Computed values

ScGa4N5 (I4/m)
functional: GGA-PBEsol
compression modulus: 220 GPa

tantalum rhodium germanide (TaRhGe) (#216)
functional: DFT-LDA
compression modulus: 211 GPa

La6AlInC2 (Fm-3m)
functional: GGA-PBEsol
compression modulus: 60 GPa

LaSc2Al3 intermetallic (#123)
functional: HSE
compression modulus: 69 GPa

Sc2AlN3 (Immm)
functional: PET-OMAD-S (machine-learned potential)
compression modulus: 215 GPa

beryllium zinc telluride (BeZnTe2) (#26)
functional: PET-OMat-S+D3(BJ) (machine-learned potential)
compression modulus: 54 GPa

strontium ruthenium cobalt arsenide (SrRuCoAs2) (#119)
functional: MACE-MPA-0 (machine-learned potential)
compression modulus: 78 GPa

barium tin oxide (Ba3SnO4) (#139)
functional: GGA-PBEsol
compression modulus: 70 GPa

NbNi2Cu intermetallic (#123)
functional: HSE
compression modulus: 186 GPa

K4Se3S (#156)
functional: PET-OMAD-S (machine-learned potential)
compression modulus: 16 GPa

gold palladium tin antimonide (AuPd2Sn2Sb) (#166)
functional: PET-OMAD-S (machine-learned potential)
compression modulus: 89 GPa

lead magnesium selenide (Pb6MgSe7) (#139)
functional: SevenNet-0 (machine-learned potential)
compression modulus: 40 GPa

Bi4Se4IBr2Cl (#8)
functional: SevenNet-l3i5+D3(BJ) (machine-learned potential)
compression modulus: 20 GPa

In7P5As2 (#160)
functional: SevenNet-l3i5+D3(BJ) (machine-learned potential)
compression modulus: 65 GPa

Pb2AlTaO6 (P4/mmm)
functional: MACE-MPA-0 (machine-learned potential)
compression modulus: 170 GPa

ScNiCu intermetallic (#74)
functional: PET-OMat-S (machine-learned potential)
compression modulus: 119 GPa

rock-salt VC
functional: GGA-PBEsol
compression modulus: 329 GPa

HfNbMo3 (R3m)
functional: GGA-PBEsol
compression modulus: 216 GPa

titanium vanadium antimonide (TiV2Sb) (#131)
functional: SevenNet-0 (machine-learned potential)
compression modulus: 153 GPa

TaNiIr2 intermetallic (#119)
functional: MACE-MPA-0 (machine-learned potential)
compression modulus: 306 GPa

cesium gold chloride (Cs4AuCl3) (#221)
functional: BEEF-vdW
compression modulus: 10 GPa

Pb2Sn3HgTe6 (Cm)
functional: SevenNet-l3i5 (machine-learned potential)
compression modulus: 35 GPa

Li2HgSiSe2Te2 (#42)
functional: PET-MAD-S 1.6 (machine-learned potential)
compression modulus: 31 GPa

ZrIr2In intermetallic (#47)
functional: GGA-PBEsol
compression modulus: 206 GPa

potassium silver telluride (KAgTe) (#129)
functional: PET-OMAD-S (machine-learned potential)
compression modulus: 25 GPa

SrMg2Bi2 intermetallic (#164)
functional: r²SCAN
compression modulus: 37 GPa

copper gold tin antimonide (CuAu3Sn4Sb4) (#215)
functional: GGA-PBEsol
compression modulus: 78 GPa

europium molybdenum cobalt phosphide (EuMoCoP2) (#119)
functional: GGA-PBEsol
compression modulus: 90 GPa

Sr2ZnSbAs (#36)
functional: GGA-PBEsol
compression modulus: 38 GPa

Y2RuNi3 intermetallic (#166)
functional: PET-OMat-S (machine-learned potential)
compression modulus: 126 GPa

Sc2TaZn6 (P6/mmm)
functional: MACE-MPA-0 (machine-learned potential)
compression modulus: 92 GPa

Sc8CuRuRh2 intermetallic (#139)
functional: PET-MAD-S 1.6 (machine-learned potential)
compression modulus: 77 GPa